Calculated properties

FeSO4F (C2/c), Mn substituting for Fe, 1 in 4
functional: r²SCAN
remark: not the ground state
lattice constant a: 7.303 angstrom
unit-cell edge length b: 7.153 angstrom
lattice parameter c: 7.283 angstrom
avg. dopant–NN distance (6 neighbors): 1.980 angstrom
ΔV/V (per-atom volumes): -0.173 %